Relaxed structures from a DFT study of interstitial Li at the P core of the perfect 60° dislocation in InP (F-43m)

They can include metastable forms and reference structures, such as a clean host or a free molecule. Learned potentials proposed many of the starting structures, and made any amorphous part.

The defect in the dipole's cell (In288LiP288, charge +1), relaxed in r2SCAN:
577
Lattice="19.6787 -20.5315 -0.9592 23.5939 20.5315 0.4259 0 0 16.707" pbc="T T T"
P 23.936 -3.849 -0.06
In 19.063 -2.978 -0.062
In 26.347 -2.989 -0.055
P 16.72 -3.883 0.043
P 21.714 -7.257 0.128
P 29.09 -7.188 0.139
In 24.12 -6.409 0.093
P 31.575 -3.568 0.093
P 21.513 -17.532 0.215
In 23.969 -16.653 0.212
P 24.135 -14.089 0.228
In 26.581 -13.261 0.231
P 26.644 -10.675 0.193
In 21.779 -9.817 0.204
In 29.075 -9.8 0.22
In 16.913 -6.425 0.212
In 31.517 -6.223 0.193
P 11.409 -0.621 0.234
In 16.806 -16.678 0.275
P 16.949 -14.124 0.342
In 19.344 -13.24 0.268
P 19.38 -10.684 0.266
In 14.624 -9.847 0.403
P 14.553 -7.315 0.415
In 34.201 -2.89 0.411
P 12.245 -10.709 0.539
In 12.062 -3.095 0.451
In 9.825 -6.615 0.645
P 42.126 -0.464 0.59
In 37.467 0.439 0.62
P 34.997 -0.413 0.7
P 7.411 -7.328 0.77
P 9.799 -4.119 0.802
P 38.001 2.959 0.774
In 5.347 -2.936 0.938
In 33.45 4.069 0.945
In 35.858 7.306 0.894
P 33.442 6.575 1.006
In 1.299 0.47 1.117
P 31.091 3.188 1.071
In 31.017 10.686 1.11
P 6.029 -0.447 1.151
In 8.546 0.399 1.195
P 9.21 2.901 1.201
In 28.66 7.355 1.178
P 28.619 9.879 1.21
In 11.793 3.608 1.278
P 11.774 6.251 1.257
P 26.312 6.424 1.304
In 14.189 7.211 1.321
P 14.208 9.824 1.257
P 21.484 9.812 1.343
In 16.645 10.673 1.325
In 23.882 10.692 1.309
P 23.947 13.249 1.348
P 16.723 13.256 1.328
In 26.34 14.15 1.301
P 16.852 2.956 1.436
In 26.449 3.879 1.357
P 19.115 6.39 1.382
In 21.521 7.251 1.369
In 19.169 14.093 1.369
P 19.396 16.656 1.438
P 26.537 16.7 1.398
In 21.852 17.547 1.443
P 14.95 -0.556 1.544
P 24.108 2.959 1.467
In 19.266 3.827 1.466
In 17.299 0.415 1.638
P 22.163 -0.465 1.722
P 29.32 -0.419 1.712
In 24.528 0.427 1.71
P 20.287 -3.851 2.046
In 22.67 -2.99 2.004
In 31.421 0.861 2.018
P 27.68 -3.803 2.07
In 15.511 -3.037 2.119
In 30.12 -2.893 2.119
P 25.376 -7.247 2.193
In 20.492 -6.403 2.21
In 27.797 -6.38 2.21
In 20.352 -16.657 2.31
In 22.938 -13.231 2.318
P 22.992 -10.666 2.294
P 30.278 -10.725 2.317
In 25.413 -9.821 2.274
P 18.113 -7.276 2.302
P 32.729 -7.162 2.304
P 17.934 -17.568 2.355
P 20.522 -14.1 2.351
In 15.805 -13.233 2.441
In 18.191 -9.824 2.359
P 15.808 -10.694 2.479
In 13.36 -6.48 2.515
In 35.201 -6.388 2.454
P 13.217 -3.954 2.524
P 35.388 -3.809 2.507
In 11.049 -9.908 2.643
In 37.905 -2.991 2.571
P 11.014 -7.398 2.715
P 38.557 -0.484 2.703
In 41.007 0.436 2.685
In 34.043 0.685 2.828
In 6.281 -6.444 2.877
In 8.766 -3.176 2.925
In 36.95 3.923 2.875
P 6.368 -3.908 3.004
P 34.557 3.166 3.011
P 37.013 6.45 2.967
In 32.259 7.377 3.11
P 2.438 -0.427 3.196
In 4.904 0.465 3.237
In 29.917 4.051 3.172
P 32.219 9.89 3.182
P 9.515 -0.734 3.294
P 5.475 2.993 3.255
In 7.981 3.801 3.288
P 8.103 6.382 3.285
P 29.868 6.559 3.252
In 10.566 7.188 3.334
In 13.004 10.746 3.331
In 27.443 10.726 3.311
P 13.139 2.85 3.388
P 15.453 6.372 3.424
In 25.114 7.281 3.397
P 17.861 9.812 3.419
P 25.066 9.83 3.39
In 20.282 10.667 3.432
P 27.477 13.264 3.376
In 22.777 14.113 3.445
In 13.553 0.276 3.482
P 27.647 3.012 3.45
In 15.559 3.788 3.499
In 22.896 3.841 3.542
P 22.735 6.395 3.46
In 17.877 7.237 3.462
P 20.361 13.233 3.454
P 23.003 16.67 3.522
In 25.423 17.59 3.499
P 20.514 2.966 3.574
P 18.548 -0.458 3.771
P 25.76 -0.471 3.833
In 20.923 0.425 3.777
In 28.078 0.5 3.763
P 23.936 -3.85 4.118
In 19.06 -2.977 4.113
In 26.346 -2.989 4.122
P 16.718 -3.884 4.228
P 21.714 -7.257 4.305
P 29.091 -7.19 4.315
In 24.12 -6.411 4.271
P 31.574 -3.568 4.269
P 21.514 -17.533 4.392
In 23.969 -16.656 4.386
P 24.137 -14.091 4.405
In 26.581 -13.255 4.409
In 19.344 -13.24 4.445
P 19.38 -10.684 4.444
P 26.644 -10.671 4.371
In 21.779 -9.817 4.381
In 29.078 -9.803 4.393
In 16.911 -6.424 4.391
In 31.517 -6.224 4.369
P 11.41 -0.632 4.426
In 16.807 -16.677 4.452
P 16.949 -14.123 4.52
In 14.623 -9.846 4.579
P 14.551 -7.315 4.59
In 12.059 -3.083 4.638
In 34.2 -2.89 4.587
P 12.244 -10.709 4.714
In 9.823 -6.619 4.823
P 42.133 -0.464 4.765
In 37.464 0.44 4.797
P 7.408 -7.331 4.946
P 34.992 -0.412 4.876
P 9.802 -4.129 4.979
P 38.001 2.959 4.951
In 5.348 -2.935 5.112
In 33.449 4.069 5.122
In 35.858 7.306 5.07
P 31.092 3.187 5.248
P 33.442 6.575 5.182
P 6.033 -0.449 5.325
In 1.31 0.467 5.287
In 31.015 10.684 5.287
In 8.56 0.389 5.35
P 9.211 2.899 5.375
P 11.774 6.258 5.432
In 28.66 7.354 5.354
P 14.208 9.828 5.433
P 28.618 9.878 5.386
In 11.79 3.616 5.454
In 26.448 3.879 5.533
P 26.311 6.423 5.481
In 14.19 7.214 5.496
In 21.521 7.252 5.546
P 21.485 9.813 5.519
In 16.645 10.675 5.502
In 23.883 10.693 5.485
P 23.948 13.249 5.525
P 16.724 13.258 5.505
In 19.171 14.094 5.545
In 26.341 14.15 5.477
P 16.859 2.958 5.616
P 24.107 2.959 5.642
In 19.268 3.827 5.646
P 19.116 6.391 5.558
P 19.397 16.657 5.614
P 26.538 16.7 5.574
In 21.854 17.548 5.618
P 14.924 -0.551 5.665
In 17.267 0.41 5.813
P 22.164 -0.465 5.899
P 29.321 -0.419 5.889
In 24.528 0.427 5.887
P 20.285 -3.85 6.222
P 27.68 -3.804 6.246
In 22.668 -2.991 6.18
In 31.42 0.862 6.203
In 15.503 -3.006 6.293
In 30.12 -2.894 6.295
P 25.377 -7.248 6.371
In 20.491 -6.402 6.387
In 27.797 -6.381 6.385
P 17.935 -17.568 6.531
In 20.355 -16.658 6.487
P 20.523 -14.101 6.527
In 22.939 -13.232 6.494
P 22.993 -10.668 6.471
P 30.277 -10.722 6.495
In 18.19 -9.823 6.536
In 25.414 -9.823 6.454
P 18.111 -7.275 6.48
P 32.729 -7.16 6.481
In 15.804 -13.231 6.619
In 35.201 -6.387 6.63
P 15.806 -10.691 6.657
In 13.361 -6.481 6.693
P 13.223 -3.959 6.701
P 35.388 -3.808 6.683
In 37.904 -2.99 6.746
In 11.049 -9.91 6.82
P 11.015 -7.402 6.891
P 38.557 -0.483 6.877
In 41.007 0.435 6.857
In 34.044 0.685 7.008
In 6.281 -6.444 7.052
In 8.769 -3.177 7.095
In 36.95 3.924 7.052
P 37.013 6.451 7.144
P 6.369 -3.908 7.18
P 34.557 3.166 7.188
In 29.916 4.051 7.348
In 32.259 7.376 7.287
P 2.438 -0.427 7.372
In 4.904 0.464 7.404
P 5.476 2.992 7.431
P 29.868 6.559 7.429
P 32.218 9.888 7.358
P 9.521 -0.734 7.466
In 7.983 3.801 7.455
P 8.104 6.383 7.462
In 10.566 7.192 7.505
In 13.004 10.748 7.506
In 27.444 10.725 7.487
In 13.551 0.265 7.622
P 13.14 2.845 7.559
P 27.646 3.011 7.627
P 15.453 6.373 7.6
P 22.736 6.396 7.637
In 17.877 7.237 7.637
In 25.115 7.281 7.573
P 17.862 9.812 7.595
P 25.067 9.831 7.567
In 20.283 10.668 7.608
P 20.361 13.233 7.631
P 27.478 13.264 7.552
In 22.777 14.113 7.621
In 15.558 3.788 7.671
In 22.899 3.842 7.719
P 23.003 16.67 7.699
In 25.423 17.589 7.673
P 20.519 2.967 7.752
P 18.545 -0.457 7.939
In 28.077 0.5 7.939
P 25.761 -0.472 8.009
In 20.919 0.425 7.952
P 23.937 -3.849 8.293
In 19.056 -2.975 8.29
In 26.347 -2.989 8.298
In 24.12 -6.41 8.447
P 16.712 -3.877 8.399
P 31.575 -3.567 8.446
P 21.715 -7.257 8.48
P 29.09 -7.188 8.491
In 31.517 -6.223 8.545
P 21.517 -17.533 8.57
In 16.806 -16.678 8.628
In 23.975 -16.656 8.562
P 24.137 -14.091 8.583
In 26.583 -13.266 8.59
In 19.344 -13.241 8.621
P 19.38 -10.685 8.619
P 26.645 -10.678 8.551
In 21.779 -9.818 8.557
In 29.075 -9.799 8.568
In 16.908 -6.418 8.567
P 11.413 -0.629 8.603
P 16.949 -14.124 8.696
In 14.623 -9.843 8.758
P 14.55 -7.311 8.771
In 12.063 -3.081 8.807
In 34.201 -2.89 8.764
P 12.245 -10.709 8.892
P 42.126 -0.464 8.94
In 9.824 -6.622 8.997
In 37.468 0.439 8.973
P 7.409 -7.331 9.122
P 9.807 -4.131 9.149
P 34.997 -0.413 9.053
P 38.001 2.959 9.127
In 35.858 7.305 9.247
In 5.346 -2.937 9.284
In 33.449 4.069 9.299
P 31.091 3.188 9.424
P 33.441 6.575 9.359
P 6.029 -0.449 9.499
In 8.552 0.393 9.507
In 1.3 0.469 9.457
P 9.216 2.897 9.545
In 28.66 7.353 9.531
In 31.015 10.683 9.463
In 11.794 3.618 9.615
P 11.775 6.26 9.605
P 14.209 9.829 9.609
P 28.618 9.878 9.563
In 26.449 3.879 9.71
P 19.118 6.391 9.733
P 26.311 6.423 9.658
In 14.191 7.217 9.669
In 21.523 7.253 9.722
P 21.486 9.813 9.696
In 16.646 10.676 9.678
In 23.883 10.692 9.662
P 23.948 13.249 9.701
P 16.724 13.258 9.681
In 19.17 14.095 9.722
In 26.341 14.149 9.653
P 14.925 -0.551 9.832
P 16.864 2.957 9.787
P 24.108 2.959 9.82
In 19.272 3.827 9.821
P 19.395 16.657 9.79
P 26.537 16.7 9.75
In 21.851 17.547 9.793
In 17.271 0.407 9.984
P 22.165 -0.465 10.074
P 29.32 -0.42 10.066
In 24.528 0.427 10.063
P 20.287 -3.852 10.395
P 27.68 -3.804 10.423
In 22.669 -2.991 10.355
In 31.421 0.861 10.372
P 25.376 -7.247 10.547
In 15.505 -3.004 10.47
In 30.12 -2.894 10.472
P 22.992 -10.667 10.647
In 25.413 -9.82 10.628
In 20.492 -6.403 10.562
In 27.797 -6.381 10.563
P 17.934 -17.568 10.707
In 20.352 -16.658 10.661
P 20.522 -14.101 10.704
In 22.937 -13.231 10.67
P 30.276 -10.717 10.67
In 18.191 -9.824 10.711
P 18.113 -7.277 10.652
P 32.729 -7.16 10.658
In 15.805 -13.233 10.795
P 15.808 -10.694 10.832
In 35.201 -6.387 10.807
In 13.36 -6.473 10.872
P 13.219 -3.946 10.882
P 35.388 -3.808 10.861
In 37.905 -2.991 10.924
In 11.051 -9.91 10.996
In 41.008 0.435 11.036
P 11.017 -7.401 11.067
P 38.558 -0.483 11.055
In 6.283 -6.444 11.227
In 34.044 0.684 11.182
In 36.949 3.923 11.229
In 8.779 -3.184 11.261
P 37.012 6.45 11.321
P 6.375 -3.906 11.352
P 34.557 3.165 11.365
P 2.42 -0.427 11.545
In 29.917 4.051 11.526
In 32.259 7.377 11.464
P 32.219 9.89 11.535
P 9.503 -0.726 11.639
In 4.872 0.474 11.555
P 5.483 2.991 11.612
In 8.003 3.775 11.638
P 8.106 6.364 11.646
P 29.869 6.559 11.606
P 13.151 2.863 11.729
In 10.558 7.202 11.665
P 25.067 9.831 11.744
In 13.005 10.749 11.681
In 27.444 10.726 11.664
P 27.479 13.265 11.729
In 13.585 0.287 11.794
P 27.647 3.012 11.804
In 15.577 3.795 11.842
P 15.457 6.377 11.774
P 22.735 6.395 11.814
In 17.883 7.24 11.812
In 25.114 7.281 11.75
P 17.862 9.814 11.772
In 20.283 10.668 11.785
P 20.36 13.233 11.807
In 22.775 14.113 11.797
In 25.416 17.587 11.846
P 20.518 2.966 11.93
In 22.898 3.841 11.897
P 22.998 16.67 11.874
P 18.55 -0.462 12.11
In 20.923 0.424 12.127
In 28.078 0.5 12.117
P 25.761 -0.471 12.186
P 23.936 -3.849 12.47
In 19.063 -2.979 12.464
In 26.347 -2.989 12.475
In 24.12 -6.41 12.623
P 16.721 -3.887 12.567
P 31.574 -3.568 12.623
P 21.513 -17.532 12.745
In 23.968 -16.656 12.737
P 26.643 -10.674 12.724
In 21.778 -9.817 12.734
In 29.075 -9.801 12.748
P 21.714 -7.257 12.657
P 29.09 -7.19 12.669
In 16.913 -6.426 12.741
In 31.517 -6.224 12.723
P 11.425 -0.63 12.728
In 16.806 -16.678 12.805
P 24.136 -14.091 12.758
In 26.58 -13.259 12.763
In 19.343 -13.24 12.797
P 19.38 -10.684 12.795
P 16.949 -14.124 12.872
In 14.624 -9.847 12.932
P 14.553 -7.315 12.943
In 34.2 -2.89 12.942
In 12.067 -3.092 12.999
P 12.245 -10.709 13.07
P 42.129 -0.464 13.119
In 9.826 -6.626 13.173
P 34.993 -0.412 13.23
In 37.465 0.44 13.15
P 7.409 -7.328 13.299
P 9.807 -4.131 13.323
P 38.001 2.959 13.304
In 35.858 7.306 13.424
In 5.333 -2.965 13.457
In 33.45 4.069 13.476
P 33.442 6.575 13.536
In 1.303 0.471 13.642
P 31.092 3.187 13.602
In 31.016 10.685 13.64
P 5.934 -0.454 13.68
In 8.396 0.327 13.652
P 9.239 2.836 13.744
In 28.66 7.355 13.707
P 28.618 9.879 13.74
In 11.844 3.727 13.769
P 11.774 6.314 13.786
P 26.312 6.424 13.835
In 14.211 7.229 13.849
P 14.21 9.836 13.787
In 23.881 10.69 13.839
In 26.335 14.144 13.829
In 26.449 3.879 13.887
P 19.115 6.388 13.911
In 21.52 7.25 13.9
P 21.483 9.811 13.873
In 16.649 10.678 13.856
P 23.943 13.247 13.878
P 16.725 13.26 13.859
In 19.171 14.095 13.899
P 26.522 16.695 13.926
P 14.932 -0.562 14.01
P 16.86 2.948 13.963
P 24.108 2.959 13.997
In 19.27 3.824 14
P 19.396 16.657 13.968
In 21.853 17.548 13.972
P 29.321 -0.419 14.243
In 17.281 0.399 14.155
In 24.528 0.427 14.24
P 22.164 -0.465 14.251
In 22.669 -2.991 14.533
P 20.286 -3.851 14.574
P 27.68 -3.803 14.6
In 15.522 -3.019 14.637
In 30.12 -2.893 14.649
In 31.42 0.863 14.556
P 25.376 -7.246 14.724
In 20.492 -6.403 14.74
In 27.797 -6.381 14.74
Li 11.133 0.866 14.742
In 20.352 -16.657 14.84
In 22.937 -13.231 14.846
P 22.991 -10.667 14.823
In 25.413 -9.82 14.806
P 18.113 -7.277 14.83
P 32.729 -7.161 14.836
P 17.934 -17.568 14.884
P 20.522 -14.1 14.88
P 30.276 -10.719 14.851
In 18.191 -9.825 14.888
In 15.805 -13.233 14.971
P 15.808 -10.694 15.009
In 13.364 -6.485 15.047
In 35.201 -6.387 14.985
P 35.388 -3.809 15.037
P 13.234 -3.957 15.058
In 37.905 -2.991 15.101
In 11.05 -9.909 15.174
P 11.015 -7.398 15.246
P 38.558 -0.484 15.231
In 41.008 0.435 15.213
In 6.278 -6.45 15.407
In 8.764 -3.213 15.436
In 34.045 0.685 15.362
In 36.95 3.923 15.406
P 6.359 -3.911 15.533
P 34.557 3.166 15.542
P 37.013 6.45 15.498
In 32.259 7.377 15.64
P 2.423 -0.426 15.731
In 29.917 4.052 15.702
P 32.219 9.89 15.712
P 9.474 -0.744 15.831
In 4.875 0.48 15.792
P 5.475 2.997 15.785
In 7.99 3.785 15.809
P 8.102 6.371 15.812
P 29.868 6.56 15.783
In 27.443 10.724 15.841
P 13.11 2.798 15.901
In 10.556 7.199 15.881
In 25.114 7.28 15.927
P 17.858 9.804 15.949
P 25.066 9.83 15.921
In 13.004 10.748 15.864
P 27.475 13.262 15.906
P 27.647 3.012 15.981
In 15.553 3.768 16.014
P 15.445 6.356 15.955
P 22.735 6.395 15.991
In 17.873 7.228 15.991
In 20.279 10.663 15.962
P 20.358 13.229 15.985
In 22.774 14.111 15.975
In 25.418 17.588 16.031
In 13.698 0.198 16.076
P 20.517 2.965 16.107
In 22.898 3.841 16.074
P 23 16.669 16.053
P 18.547 -0.46 16.292
In 20.923 0.424 16.305
In 28.077 0.5 16.293
P 25.76 -0.472 16.363
